Computed values

Ag2MnCl4 in Fd-3m
functional: r2SCAN+U+rVV10
mass per unit volume: 4.17 g/cm³

Ga2GeTe in I-42d
functional: GGA-PBE
calculated energy band gap: 0.0 eV